Compound; Space group; Theory; Result
C₄H₂F₂N₂O₃; P2₁2₁2₁, #19; r2SCAN+rVV10; "per-atom electron population of the occupied C(2p) states 1.8; carbon 2p band centre (filled states only, valence band top at zero) -6.69 eV; per-atom electron population of the occupied H(1s) states 0.5; hydrogen 1s band centre (filled states only, valence band top at zero) -7.57 eV; per-atom electron population of the occupied O(2p) states 4.6; oxygen 2p band centre (filled states only, valence band top at zero) -2.97 eV"
CeKP₄O₁₂; P2₁, #4; r2SCAN+U; "per-atom electron population of the occupied P(3p) states 1.0; phosphorus 3p band centre (filled states only, valence band top at zero) -7.61 eV; per-atom electron population of the occupied O(2p) states 4.8; oxygen 2p band centre (filled states only, valence band top at zero) -5.33 eV"
Sn₂Mn₃CuS₈; R3m, #160; DFT (r2SCAN); "per-atom electron population of the occupied Sn(5p) states 1.9; per-atom electron population of the occupied S(3p) states 4.8; DOS-weighted average of E − EF over occupied S 3p states -3.67 eV"
Ir₄LaB₄; P4₂/n, #86; DFT (r2SCAN); "per-atom electron population of the occupied B(2p) states 2.4; DOS-weighted average of E − EF over occupied B 2p states -5.24 eV"
HoRbO₂; R-3m, #166; DFT (r2SCAN); "per-atom electron population of the occupied Rb(4p) states 5.9; rubidium 4p band centre (filled states only, valence band top at zero) -10.00 eV; per-atom electron population of the occupied Ho(5d) states 1.3; holmium 5d band centre (filled states only, valence band top at zero) -1.63 eV; per-atom electron population of the occupied O(2p) states 5.1; oxygen 2p band centre (filled states only, valence band top at zero) -1.08 eV"
InZn₁₀Ba₃; Immm, #71; DFT (r2SCAN); "per-atom electron population of the occupied In(5p) states 3.5; DOS-weighted average of E − EF over occupied In 5p states -2.17 eV"
GaZrSi; Cmcm, #63; DFT (r2SCAN); "per-atom electron population of the occupied Si(3p) states 2.7; DOS-weighted average of E − EF over occupied Si 3p states -3.43 eV"
K2YSbSe4; P2/m; r2SCAN+rVV10; "per-atom electron population of the occupied Se(4p) states 4.8; selenium 4p band centre (filled states only, valence band top at zero) -1.99 eV"
Al₄CuPtSc₂; Amm2, #38; DFT (r2SCAN); "per-atom electron population of the occupied Al(3p) states 2.4; DOS-weighted average of E − EF over occupied Al 3p states -3.37 eV"
GaPt₅Sb; P4/mmm, #123; DFT (r2SCAN); "per-atom electron population of the occupied Sb(5s) states 1.5; DOS-weighted average of E − EF over occupied Sb 5s states -10.85 eV; per-atom electron population of the occupied Sb(5p) states 3.3; DOS-weighted average of E − EF over occupied Sb 5p states -4.81 eV"
Ca3Ta3VN8; R-3m; DFT (r2SCAN); "per-atom electron population of the occupied Ta(5d) states 2.7; DOS-weighted average of E − EF over occupied Ta 5d states -5.00 eV; per-atom electron population of the occupied V(3d) states 3.3; DOS-weighted average of E − EF over occupied V 3d states -3.13 eV; per-atom electron population of the occupied N(2p) states 4.3; DOS-weighted average of E − EF over occupied N 2p states -4.09 eV"
Hf3Cu; P4/mmm; DFT (r2SCAN); "per-atom electron population of the occupied Hf(5d) states 3.1; DOS-weighted average of E − EF over occupied Hf 5d states -1.73 eV; per-atom electron population of the occupied Cu(3d) states 9.6; DOS-weighted average of E − EF over occupied Cu 3d states -3.58 eV"
AmBr₂F; Cm, #8; r2SCAN+rVV10; "per-atom electron population of the occupied F(2p) states 5.5; fluorine 2p band centre (filled states only, valence band top at zero) -5.36 eV"
BeYRbTe₃; Cmcm, #63; r2SCAN+rVV10; "per-atom electron population of the occupied Rb(4p) states 6.0; rubidium 4p band centre (filled states only, valence band top at zero) -11.25 eV; per-atom electron population of the occupied Y(4d) states 1.8; per-atom electron population of the occupied Te(5s) states 1.7; tellurium 5s band centre (filled states only, valence band top at zero) -10.52 eV; per-atom electron population of the occupied Te(5p) states 4.6"
MnSeO₃; P2₁/c, #14; r2SCAN+U; "per-atom electron population of the occupied Mn(3d) states 5.1; manganese 3d band centre (filled states only, valence band top at zero) -2.48 eV; per-atom electron population of the occupied Se(4p) states 2.1; selenium 4p band centre (filled states only, valence band top at zero) -5.89 eV; per-atom electron population of the occupied O(2p) states 4.9; oxygen 2p band centre (filled states only, valence band top at zero) -3.90 eV"
W₁₃V₃; Amm2, #38; DFT (r2SCAN); "per-atom electron population of the occupied V(3d) states 3.9; DOS-weighted average of E − EF over occupied V 3d states -1.81 eV; per-atom electron population of the occupied W(5d) states 5.0; DOS-weighted average of E − EF over occupied W 5d states -2.89 eV"
C₄H₅N₉Zn; P2₁/c, #14; r2SCAN+rVV10; "per-atom electron population of the occupied H(1s) states 0.7; hydrogen 1s band centre (filled states only, valence band top at zero) -5.42 eV"
Tl2InPaCl8; P2/m; r2SCAN+rVV10; "per-atom electron population of the occupied Pa(6d) states 2.5; per-atom electron population of the occupied Pa(5f) states 1.6; protactinium 5f band centre (filled states only, valence band top at zero) -2.90 eV; per-atom electron population of the occupied Cl(3p) states 5.3; chlorine 3p band centre (filled states only, valence band top at zero) -2.91 eV"
FeYSi₃; I4mm, #107; DFT (r2SCAN); "per-atom electron population of the occupied Y(4d) states 2.3; DOS-weighted average of E − EF over occupied Y 4d states -3.19 eV; per-atom electron population of the occupied Fe(3d) states 7.2; DOS-weighted average of E − EF over occupied Fe 3d states -1.78 eV; per-atom electron population of the occupied Si(3p) states 2.7; DOS-weighted average of E − EF over occupied Si 3p states -3.89 eV"
RhSBr; F-43m, #216; DFT (r2SCAN); "per-atom electron population of the occupied Rh(4d) states 7.9; rhodium 4d band centre (filled states only, valence band top at zero) -2.14 eV; per-atom electron population of the occupied S(3p) states 4.2; sulfur 3p band centre (filled states only, valence band top at zero) -3.41 eV; per-atom electron population of the occupied Br(4p) states 5.3; bromine 4p band centre (filled states only, valence band top at zero) -3.25 eV"
AlPtNb₆; Pm-3, #200; DFT (r2SCAN); "per-atom electron population of the occupied Nb(4d) states 4.3; DOS-weighted average of E − EF over occupied Nb 4d states -2.15 eV; per-atom electron population of the occupied Pt(5d) states 8.7; DOS-weighted average of E − EF over occupied Pt 5d states -4.47 eV; per-atom electron population of the occupied Al(3p) states 2.2; DOS-weighted average of E − EF over occupied Al 3p states -2.78 eV"
Ru₃Ho₂Ge₅; Ibam, #72; DFT (r2SCAN); "per-atom electron population of the occupied Ge(4p) states 2.7; DOS-weighted average of E − EF over occupied Ge 4p states -3.81 eV"
PdCs₃F₅; P4/mbm, #127; DFT (r2SCAN); "per-atom electron population of the occupied Cs(5p) states 5.9; cesium 5p band centre (filled states only, valence band top at zero) -6.35 eV; per-atom electron population of the occupied Pd(4d) states 8.4; palladium 4d band centre (filled states only, valence band top at zero) -1.08 eV; per-atom electron population of the occupied F(2p) states 5.7; fluorine 2p band centre (filled states only, valence band top at zero) -2.76 eV"
K2PuBr5; Pnma; r2SCAN+U; "per-atom electron population of the occupied K(3p) states 6.0; potassium 3p band centre (filled states only, valence band top at zero) -12.53 eV; per-atom electron population of the occupied Pu(6d) states 1.9; per-atom electron population of the occupied Pu(5f) states 5.2; plutonium 5f band centre (filled states only, valence band top at zero) -0.64 eV; per-atom electron population of the occupied Br(4p) states 5.5"